Simulation summary

CuLaSe2 (#14) | r2SCAN | lattice thermal conductivity along a at 300 K by the Boltzmann equation in r2SCAN: 1.21 W/(m K) | lattice thermal conductivity along b at 300 K by the Boltzmann equation in r2SCAN: 1.42 W/(m K) | lattice thermal conductivity along c at 300 K by the Boltzmann equation in r2SCAN: 1.21 W/(m K) | free path beyond which half of the heat is carried at 300 K by the Boltzmann equation in r2SCAN: 23.2 nm | mean lattice thermal conductivity with one isotope of each element at 300 K by the Boltzmann equation in r2SCAN: 1.28 W/(m K) | share of the heat-carrying phonons' scattering that is by four-phonon collisions at 300 K by the Boltzmann equation in r2SCAN: 16.0 %
Al2ScCON (#166) | r2SCAN | lattice thermal conductivity along a at 300 K by the Boltzmann equation in r2SCAN: 32.46 W/(m K) | lattice thermal conductivity along b at 300 K by the Boltzmann equation in r2SCAN: 32.46 W/(m K) | lattice thermal conductivity along c at 300 K by the Boltzmann equation in r2SCAN: 21.40 W/(m K) | free path beyond which half of the heat is carried at 300 K by the Boltzmann equation in r2SCAN: 96.2 nm | mean lattice thermal conductivity with one isotope of each element at 300 K by the Boltzmann equation in r2SCAN: 28.79 W/(m K) | share of the heat-carrying phonons' scattering that is by four-phonon collisions at 300 K by the Boltzmann equation in r2SCAN: 3.8 %
sulvanite-type VCu3Te4 | r2SCAN | lattice thermal conductivity along a at 300 K by the Boltzmann equation in r2SCAN: 6.33 W/(m K) | lattice thermal conductivity along b at 300 K by the Boltzmann equation in r2SCAN: 6.33 W/(m K) | lattice thermal conductivity along c at 300 K by the Boltzmann equation in r2SCAN: 6.33 W/(m K) | free path beyond which half of the heat is carried at 300 K by the Boltzmann equation in r2SCAN: 99.6 nm | mean lattice thermal conductivity with one isotope of each element at 300 K by the Boltzmann equation in r2SCAN: 6.47 W/(m K) | share of the heat-carrying phonons' scattering that is by four-phonon collisions at 300 K by the Boltzmann equation in r2SCAN: 12.3 %
Al2TeS2 (#109) | r2SCAN | lattice thermal conductivity along a at 300 K by the Boltzmann equation in r2SCAN: 5.01 W/(m K) | lattice thermal conductivity along b at 300 K by the Boltzmann equation in r2SCAN: 5.01 W/(m K) | lattice thermal conductivity along c at 300 K by the Boltzmann equation in r2SCAN: 5.36 W/(m K) | free path beyond which half of the heat is carried at 300 K by the Boltzmann equation in r2SCAN: 177.1 nm | mean lattice thermal conductivity with one isotope of each element at 300 K by the Boltzmann equation in r2SCAN: 5.21 W/(m K) | share of the heat-carrying phonons' scattering that is by four-phonon collisions at 300 K by the Boltzmann equation in r2SCAN: 9.8 %
PbCu2CdTe3S (Cm) | r²SCAN+rVV10 (remark: without scattering by electrons) | lattice thermal conductivity along a at 300 K by the Boltzmann equation in r2SCAN: 3.39 W/(m K) | lattice thermal conductivity along b at 300 K by the Boltzmann equation in r2SCAN: 3.32 W/(m K) | lattice thermal conductivity along c at 300 K by the Boltzmann equation in r2SCAN: 2.79 W/(m K) | mean lattice thermal conductivity with one isotope of each element at 300 K by the Boltzmann equation in r2SCAN: 3.04 W/(m K) | lattice thermal conductivity in its best direction at 300 K by the Boltzmann equation in r2SCAN: 3.40 W/(m K)
InVO4 (Cmcm) | r2SCAN | lattice thermal conductivity along a at 300 K by the Boltzmann equation in r2SCAN: 14.86 W/(m K) | lattice thermal conductivity along b at 300 K by the Boltzmann equation in r2SCAN: 9.25 W/(m K) | lattice thermal conductivity along c at 300 K by the Boltzmann equation in r2SCAN: 11.43 W/(m K) | free path beyond which half of the heat is carried at 300 K by the Boltzmann equation in r2SCAN: 79.4 nm | mean lattice thermal conductivity with one isotope of each element at 300 K by the Boltzmann equation in r2SCAN: 11.86 W/(m K) | share of the heat-carrying phonons' scattering that is by four-phonon collisions at 300 K by the Boltzmann equation in r2SCAN: 6.6 %
Al2BiSe4 (#126) | r²SCAN+rVV10 | lattice thermal conductivity along a at 300 K by the Boltzmann equation in r2SCAN: 2.45 W/(m K) | lattice thermal conductivity along b at 300 K by the Boltzmann equation in r2SCAN: 2.45 W/(m K) | lattice thermal conductivity along c at 300 K by the Boltzmann equation in r2SCAN: 4.91 W/(m K) | free path beyond which half of the heat is carried at 300 K by the Boltzmann equation in r2SCAN: 62.2 nm | mean lattice thermal conductivity with one isotope of each element at 300 K by the Boltzmann equation in r2SCAN: 3.35 W/(m K) | share of the heat-carrying phonons' scattering that is by four-phonon collisions at 300 K by the Boltzmann equation in r2SCAN: 6.4 %
SnSc2Te4 (#12) | r²SCAN+rVV10 (remark: without scattering by electrons) | lattice thermal conductivity along a at 300 K by the Boltzmann equation in r2SCAN: 1.08 W/(m K) | lattice thermal conductivity along b at 300 K by the Boltzmann equation in r2SCAN: 1.80 W/(m K) | lattice thermal conductivity along c at 300 K by the Boltzmann equation in r2SCAN: 1.26 W/(m K) | mean lattice thermal conductivity with one isotope of each element at 300 K by the Boltzmann equation in r2SCAN: 1.39 W/(m K) | lattice thermal conductivity in its best direction at 300 K by the Boltzmann equation in r2SCAN: 1.80 W/(m K)
GdAsTe (#62) | r2SCAN (remark: without scattering by spins) | lattice thermal conductivity along a at 300 K by the Boltzmann equation in r2SCAN: 4.32 W/(m K) | lattice thermal conductivity along b at 300 K by the Boltzmann equation in r2SCAN: 6.54 W/(m K) | lattice thermal conductivity along c at 300 K by the Boltzmann equation in r2SCAN: 3.19 W/(m K) | mean lattice thermal conductivity with one isotope of each element at 300 K by the Boltzmann equation in r2SCAN: 4.79 W/(m K) | lattice thermal conductivity in its best direction at 300 K by the Boltzmann equation in r2SCAN: 6.54 W/(m K)
TaMgLaCaO6 (#7) | r2SCAN | lattice thermal conductivity along a at 300 K by the Boltzmann equation in r2SCAN: 3.55 W/(m K) | lattice thermal conductivity along b at 300 K by the Boltzmann equation in r2SCAN: 3.00 W/(m K) | lattice thermal conductivity along c at 300 K by the Boltzmann equation in r2SCAN: 3.42 W/(m K) | free path beyond which half of the heat is carried at 300 K by the Boltzmann equation in r2SCAN: 47.1 nm | mean lattice thermal conductivity with one isotope of each element at 300 K by the Boltzmann equation in r2SCAN: 3.37 W/(m K) | share of the heat-carrying phonons' scattering that is by four-phonon collisions at 300 K by the Boltzmann equation in r2SCAN: 5.9 %
Hg2MgS3 (#44) | r²SCAN+rVV10 | lattice thermal conductivity along a at 300 K by the Boltzmann equation in r2SCAN: 1.61 W/(m K) | lattice thermal conductivity along b at 300 K by the Boltzmann equation in r2SCAN: 0.48 W/(m K) | lattice thermal conductivity along c at 300 K by the Boltzmann equation in r2SCAN: 0.66 W/(m K) | free path beyond which half of the heat is carried at 300 K by the Boltzmann equation in r2SCAN: 7.0 nm | mean lattice thermal conductivity with one isotope of each element at 300 K by the Boltzmann equation in r2SCAN: 0.92 W/(m K) | share of the heat-carrying phonons' scattering that is by four-phonon collisions at 300 K by the Boltzmann equation in r2SCAN: 33.6 %
Zn2CdMgTe4 (#121) | r2SCAN | lattice thermal conductivity along a at 300 K by the Boltzmann equation in r2SCAN: 6.64 W/(m K) | lattice thermal conductivity along b at 300 K by the Boltzmann equation in r2SCAN: 6.64 W/(m K) | lattice thermal conductivity along c at 300 K by the Boltzmann equation in r2SCAN: 6.18 W/(m K) | free path beyond which half of the heat is carried at 300 K by the Boltzmann equation in r2SCAN: 171.9 nm | mean lattice thermal conductivity with one isotope of each element at 300 K by the Boltzmann equation in r2SCAN: 6.64 W/(m K) | share of the heat-carrying phonons' scattering that is by four-phonon collisions at 300 K by the Boltzmann equation in r2SCAN: 18.0 %
Zn3MgS4 (#215) | r²SCAN+rVV10 | lattice thermal conductivity along a at 300 K by the Boltzmann equation in r2SCAN: 20.88 W/(m K) | lattice thermal conductivity along b at 300 K by the Boltzmann equation in r2SCAN: 20.88 W/(m K) | lattice thermal conductivity along c at 300 K by the Boltzmann equation in r2SCAN: 20.88 W/(m K) | free path beyond which half of the heat is carried at 300 K by the Boltzmann equation in r2SCAN: 283.7 nm | mean lattice thermal conductivity with one isotope of each element at 300 K by the Boltzmann equation in r2SCAN: 21.85 W/(m K) | share of the heat-carrying phonons' scattering that is by four-phonon collisions at 300 K by the Boltzmann equation in r2SCAN: 13.7 %
Cd5Tl2Se8 (#119) | r²SCAN+rVV10 | lattice thermal conductivity along a at 300 K by the Boltzmann equation in r2SCAN: 2.14 W/(m K) | lattice thermal conductivity along b at 300 K by the Boltzmann equation in r2SCAN: 2.14 W/(m K) | lattice thermal conductivity along c at 300 K by the Boltzmann equation in r2SCAN: 2.64 W/(m K) | free path beyond which half of the heat is carried at 300 K by the Boltzmann equation in r2SCAN: 59.5 nm | mean lattice thermal conductivity with one isotope of each element at 300 K by the Boltzmann equation in r2SCAN: 2.33 W/(m K) | share of the heat-carrying phonons' scattering that is by four-phonon collisions at 300 K by the Boltzmann equation in r2SCAN: 23.1 %
half-Heusler TiPtSn (F-43m) | r2SCAN | lattice thermal conductivity along a at 300 K by the Boltzmann equation in r2SCAN: 18.57 W/(m K) | lattice thermal conductivity along b at 300 K by the Boltzmann equation in r2SCAN: 18.57 W/(m K) | lattice thermal conductivity along c at 300 K by the Boltzmann equation in r2SCAN: 18.57 W/(m K) | free path beyond which half of the heat is carried at 300 K by the Boltzmann equation in r2SCAN: 143.8 nm | mean lattice thermal conductivity with one isotope of each element at 300 K by the Boltzmann equation in r2SCAN: 19.06 W/(m K) | share of the heat-carrying phonons' scattering that is by four-phonon collisions in r2SCAN at 300 K: 4.5 %
CuAgSe2 (#12) | r²SCAN+rVV10 (remark: without scattering by electrons; metallic, and in good metals electrons carry most of the heat; the lattice part leaves out scattering by electrons, so may be too high) | lattice thermal conductivity along a at 300 K by the Boltzmann equation in r2SCAN: 0.92 W/(m K) | lattice thermal conductivity along b at 300 K by the Boltzmann equation in r2SCAN: 2.39 W/(m K) | lattice thermal conductivity along c at 300 K by the Boltzmann equation in r2SCAN: 1.54 W/(m K) | mean lattice thermal conductivity with one isotope of each element at 300 K by the Boltzmann equation in r2SCAN: 1.61 W/(m K) | lattice thermal conductivity in its best direction at 300 K by the Boltzmann equation in r2SCAN: 2.39 W/(m K)
Al3Ba3N5 (#2) | r2SCAN | lattice thermal conductivity along a at 300 K by the Boltzmann equation in r2SCAN: 4.00 W/(m K) | lattice thermal conductivity along b at 300 K by the Boltzmann equation in r2SCAN: 4.46 W/(m K) | lattice thermal conductivity along c at 300 K by the Boltzmann equation in r2SCAN: 4.78 W/(m K) | free path beyond which half of the heat is carried at 300 K by the Boltzmann equation in r2SCAN: 60.8 nm | mean lattice thermal conductivity with one isotope of each element at 300 K by the Boltzmann equation in r2SCAN: 4.37 W/(m K) | share of the heat-carrying phonons' scattering that is by four-phonon collisions at 300 K by the Boltzmann equation in r2SCAN: 5.0 %
BeCa2Si2O7 (#113) | r2SCAN | lattice thermal conductivity along a at 300 K by the Boltzmann equation in r2SCAN: 3.90 W/(m K) | lattice thermal conductivity along b at 300 K by the Boltzmann equation in r2SCAN: 3.90 W/(m K) | lattice thermal conductivity along c at 300 K by the Boltzmann equation in r2SCAN: 2.74 W/(m K) | free path beyond which half of the heat is carried at 300 K by the Boltzmann equation in r2SCAN: 16.6 nm | mean lattice thermal conductivity with one isotope of each element at 300 K by the Boltzmann equation in r2SCAN: 3.54 W/(m K) | share of the heat-carrying phonons' scattering that is by four-phonon collisions at 300 K by the Boltzmann equation in r2SCAN: 19.4 %
PbK2O3 (#36) | r2SCAN | lattice thermal conductivity along a at 300 K by the Boltzmann equation in r2SCAN: 1.39 W/(m K) | lattice thermal conductivity along b at 300 K by the Boltzmann equation in r2SCAN: 1.21 W/(m K) | lattice thermal conductivity along c at 300 K by the Boltzmann equation in r2SCAN: 2.59 W/(m K) | free path beyond which half of the heat is carried at 300 K by the Boltzmann equation in r2SCAN: 9.5 nm | mean lattice thermal conductivity with one isotope of each element at 300 K by the Boltzmann equation in r2SCAN: 1.73 W/(m K) | share of the heat-carrying phonons' scattering that is by four-phonon collisions at 300 K by the Boltzmann equation in r2SCAN: 14.8 %
SrSnTeO6 (P312) | r2SCAN | lattice thermal conductivity along a at 300 K by the Boltzmann equation in r2SCAN: 9.95 W/(m K) | lattice thermal conductivity along b at 300 K by the Boltzmann equation in r2SCAN: 9.95 W/(m K) | lattice thermal conductivity along c at 300 K by the Boltzmann equation in r2SCAN: 4.34 W/(m K) | free path beyond which half of the heat is carried at 300 K by the Boltzmann equation in r2SCAN: 36.4 nm | mean lattice thermal conductivity with one isotope of each element at 300 K by the Boltzmann equation in r2SCAN: 8.21 W/(m K) | share of the heat-carrying phonons' scattering that is by four-phonon collisions at 300 K by the Boltzmann equation in r2SCAN: 5.1 %
AuNa2As (#63) | r2SCAN | lattice thermal conductivity along a at 300 K by the Boltzmann equation in r2SCAN: 1.09 W/(m K) | lattice thermal conductivity along b at 300 K by the Boltzmann equation in r2SCAN: 1.14 W/(m K) | lattice thermal conductivity along c at 300 K by the Boltzmann equation in r2SCAN: 1.46 W/(m K) | free path beyond which half of the heat is carried at 300 K by the Boltzmann equation in r2SCAN: 11.0 nm | mean lattice thermal conductivity with one isotope of each element at 300 K by the Boltzmann equation in r2SCAN: 1.23 W/(m K) | share of the heat-carrying phonons' scattering that is by four-phonon collisions at 300 K by the Boltzmann equation in r2SCAN: 15.4 %
TiGaO3 (#147) | r2SCAN | lattice thermal conductivity along a at 300 K by the Boltzmann equation in r2SCAN: 15.09 W/(m K) | lattice thermal conductivity along b at 300 K by the Boltzmann equation in r2SCAN: 15.09 W/(m K) | lattice thermal conductivity along c at 300 K by the Boltzmann equation in r2SCAN: 11.34 W/(m K) | free path beyond which half of the heat is carried at 300 K by the Boltzmann equation in r2SCAN: 184.2 nm | mean lattice thermal conductivity with one isotope of each element at 300 K by the Boltzmann equation in r2SCAN: 13.90 W/(m K) | share of the heat-carrying phonons' scattering that is by four-phonon collisions at 300 K by the Boltzmann equation in r2SCAN: 9.2 %
PbB4O7 (#31) | r²SCAN+rVV10 | lattice thermal conductivity along a at 300 K by the Boltzmann equation in r2SCAN: 7.89 W/(m K) | lattice thermal conductivity along b at 300 K by the Boltzmann equation in r2SCAN: 11.42 W/(m K) | lattice thermal conductivity along c at 300 K by the Boltzmann equation in r2SCAN: 11.74 W/(m K) | free path beyond which half of the heat is carried at 300 K by the Boltzmann equation in r2SCAN: 14.4 nm | mean lattice thermal conductivity with one isotope of each element at 300 K by the Boltzmann equation in r2SCAN: 10.59 W/(m K) | share of the heat-carrying phonons' scattering that is by four-phonon collisions at 300 K by the Boltzmann equation in r2SCAN: 9.0 %
Rb2HgSnSe4 (I-42m) | r²SCAN+rVV10 | lattice thermal conductivity along a at 300 K by the Boltzmann equation in r2SCAN: 0.57 W/(m K) | lattice thermal conductivity along b at 300 K by the Boltzmann equation in r2SCAN: 0.57 W/(m K) | lattice thermal conductivity along c at 300 K by the Boltzmann equation in r2SCAN: 1.13 W/(m K) | free path beyond which half of the heat is carried at 300 K by the Boltzmann equation in r2SCAN: 11.6 nm | mean lattice thermal conductivity with one isotope of each element at 300 K by the Boltzmann equation in r2SCAN: 0.76 W/(m K) | share of the heat-carrying phonons' scattering that is by four-phonon collisions at 300 K by the Boltzmann equation in r2SCAN: 14.4 %
olivine-type MgCaGeO4 | r2SCAN | lattice thermal conductivity along a at 300 K by the Boltzmann equation in r2SCAN: 5.09 W/(m K) | lattice thermal conductivity along b at 300 K by the Boltzmann equation in r2SCAN: 7.41 W/(m K) | lattice thermal conductivity along c at 300 K by the Boltzmann equation in r2SCAN: 7.96 W/(m K) | free path beyond which half of the heat is carried at 300 K by the Boltzmann equation in r2SCAN: 44.1 nm | mean lattice thermal conductivity with one isotope of each element at 300 K by the Boltzmann equation in r2SCAN: 6.93 W/(m K) | share of the heat-carrying phonons' scattering that is by four-phonon collisions at 300 K by the Boltzmann equation in r2SCAN: 3.2 %
InBiO4 (#14) | r2SCAN | lattice thermal conductivity along a at 300 K by the Boltzmann equation in r2SCAN: 13.28 W/(m K) | lattice thermal conductivity along b at 300 K by the Boltzmann equation in r2SCAN: 12.78 W/(m K) | lattice thermal conductivity along c at 300 K by the Boltzmann equation in r2SCAN: 15.29 W/(m K) | free path beyond which half of the heat is carried at 300 K by the Boltzmann equation in r2SCAN: 47.1 nm | mean lattice thermal conductivity with one isotope of each element at 300 K by the Boltzmann equation in r2SCAN: 14.21 W/(m K) | share of the heat-carrying phonons' scattering that is by four-phonon collisions at 300 K by the Boltzmann equation in r2SCAN: 7.6 %
Cd3InAlO6 (R3m) | r2SCAN | lattice thermal conductivity along a at 300 K by the Boltzmann equation in r2SCAN: 8.48 W/(m K) | lattice thermal conductivity along b at 300 K by the Boltzmann equation in r2SCAN: 8.48 W/(m K) | lattice thermal conductivity along c at 300 K by the Boltzmann equation in r2SCAN: 2.43 W/(m K) | free path beyond which half of the heat is carried at 300 K by the Boltzmann equation in r2SCAN: 20.1 nm | mean lattice thermal conductivity with one isotope of each element at 300 K by the Boltzmann equation in r2SCAN: 6.54 W/(m K) | share of the heat-carrying phonons' scattering that is by four-phonon collisions at 300 K by the Boltzmann equation in r2SCAN: 11.9 %
DyTlTe2 (#166) | r2SCAN | lattice thermal conductivity along a at 300 K by the Boltzmann equation in r2SCAN: 1.05 W/(m K) | lattice thermal conductivity along b at 300 K by the Boltzmann equation in r2SCAN: 1.05 W/(m K) | lattice thermal conductivity along c at 300 K by the Boltzmann equation in r2SCAN: 0.79 W/(m K) | free path beyond which half of the heat is carried at 300 K by the Boltzmann equation in r2SCAN: 11.8 nm | mean lattice thermal conductivity with one isotope of each element at 300 K by the Boltzmann equation in r2SCAN: 0.97 W/(m K) | share of the heat-carrying phonons' scattering that is by four-phonon collisions at 300 K by the Boltzmann equation in r2SCAN: 21.0 %
SnAl2Te (#122) | r²SCAN+rVV10 | lattice thermal conductivity along a at 300 K by the Boltzmann equation in r2SCAN: 19.31 W/(m K) | lattice thermal conductivity along b at 300 K by the Boltzmann equation in r2SCAN: 19.31 W/(m K) | lattice thermal conductivity along c at 300 K by the Boltzmann equation in r2SCAN: 16.73 W/(m K) | free path beyond which half of the heat is carried at 300 K by the Boltzmann equation in r2SCAN: 250.1 nm | mean lattice thermal conductivity with one isotope of each element at 300 K by the Boltzmann equation in r2SCAN: 19.58 W/(m K) | share of the heat-carrying phonons' scattering that is by four-phonon collisions at 300 K by the Boltzmann equation in r2SCAN: 14.3 %
AlSr2H7 (#15) | r2SCAN | lattice thermal conductivity along a at 300 K by the Boltzmann equation in r2SCAN: 3.74 W/(m K) | lattice thermal conductivity along b at 300 K by the Boltzmann equation in r2SCAN: 3.04 W/(m K) | lattice thermal conductivity along c at 300 K by the Boltzmann equation in r2SCAN: 2.79 W/(m K) | free path beyond which half of the heat is carried at 300 K by the Boltzmann equation in r2SCAN: 51.2 nm | mean lattice thermal conductivity with one isotope of each element at 300 K by the Boltzmann equation in r2SCAN: 3.23 W/(m K) | share of the heat-carrying phonons' scattering that is by four-phonon collisions at 300 K by the Boltzmann equation in r2SCAN: 6.1 %
scheelite-type HfGeO4 | r2SCAN | lattice thermal conductivity along a at 300 K by the Boltzmann equation in r2SCAN: 13.83 W/(m K) | lattice thermal conductivity along b at 300 K by the Boltzmann equation in r2SCAN: 13.83 W/(m K) | lattice thermal conductivity along c at 300 K by the Boltzmann equation in r2SCAN: 9.72 W/(m K) | free path beyond which half of the heat is carried at 300 K by the Boltzmann equation in r2SCAN: 57.0 nm | mean lattice thermal conductivity with one isotope of each element at 300 K by the Boltzmann equation in r2SCAN: 12.58 W/(m K) | share of the heat-carrying phonons' scattering that is by four-phonon collisions at 300 K by the Boltzmann equation in r2SCAN: 2.0 %
BeCd4Te5 (#82) | r²SCAN+rVV10 | lattice thermal conductivity along a at 300 K by the Boltzmann equation in r2SCAN: 3.80 W/(m K) | lattice thermal conductivity along b at 300 K by the Boltzmann equation in r2SCAN: 3.80 W/(m K) | lattice thermal conductivity along c at 300 K by the Boltzmann equation in r2SCAN: 3.26 W/(m K) | free path beyond which half of the heat is carried at 300 K by the Boltzmann equation in r2SCAN: 175.3 nm | mean lattice thermal conductivity with one isotope of each element at 300 K by the Boltzmann equation in r2SCAN: 3.65 W/(m K) | share of the heat-carrying phonons' scattering that is by four-phonon collisions at 300 K by the Boltzmann equation in r2SCAN: 18.0 %